Simulation summary

CdZn2S2Te (space group P3m1) | GW (G0W0 from HSE06) | calculated VBM–CBM gap: 1.58 eV
rock-salt SnS (space group Fm-3m) | WC | calculated VBM–CBM gap: 0.00 eV; vs measured: SnS (Pnma): band gap = 1.08 eV (300 K, optical absorption)
tetragonal PbGe9 (space group I-4m2) | HISS (remark: doubtful) | calculated VBM–CBM gap: 0.29 eV
hexagonal magnesium boronitride | DD-r2SCANH | calculated VBM–CBM gap: 3.53 eV
tetragonal MgZnGeS4 (space group I-4) | HSE06 hybrid DFT | calculated VBM–CBM gap: 3.54 eV
Ba2CaSeO6 (space group Fm-3m) | HSE06 hybrid DFT | calculated VBM–CBM gap: 4.48 eV
rhombohedral Ge4CuSSe4 (space group R3m) | GGA-PBEsol | calculated VBM–CBM gap: 0.00 eV
orthorhombic Hf2Sb (space group Fmmm) | r2SCAN meta-GGA | calculated VBM–CBM gap: 0.00 eV